the reaction cyclo[CCH2CHCHCCHCHCH]* → cyclo[CCHCHCHCCHCHCH]* + H* on Rh(100)
functional: rev-vdW-DF2
remark: not checked against measurements
energy of reaction with all species adsorbed separately: -0.14 eV

N$_2$O* → NO* + N* on Ir(111) already carrying 7.8 × 10¹⁴ CO/cm², 1.03 nm² of surface per periodic cell
functional: optB88-vdW//rev-vdW-DF2
remark: not checked against measurements; the layer rearranges into a higher form than its reference, and a lower one may exist
energy of reaction with all species adsorbed separately: -0.83 eV